Computed values

Q: What does RPBE on rescaled PBEsol geometries give for atomic C_ads on the (100) face of TiN (Fm-3m, no. 225) (unreconstructed, with the step along [010], on the vicinal (501) surface with terraces 10.5 Å wide, one C per 8.4 Å of step, with C in the terrace's middle, bonded to 1 N of the terrace and 1 Ti of the terrace) (remark: not checked against measurements; a single point with large forces left, so relaxing it would change the energy; the surface rearranges with the guest at the step, so a lower structure may exist)?
A: The E − E(most stable terrace site) is 0.00 eV.

Task: estimate the r2SCAN+rVV10 result for the band of the symmetric Hf-O stretch of OH bonded to two Hf (2 modes per cell) at the reacting site before the step O-H* + O-Hf(OH)3* → (O)2Hf(OH)2* + H2O (earlier: HfCl4 binds at O-H and loses Cl as HCl, then H2O replaces the grafted group's Cl with OH, releasing HCl (three times)) on hydroxylated monoclinic HfO2(-111), with 2.3 terminal OH and 2.3 bridging OH per nm² (1.3 nm² cell) (remark: not checked against measurements; less sure, as it couples to atoms that were held).
Answer: absolute IR intensity A per cell (E-field perpendicular to the surface) 5.8 km/mol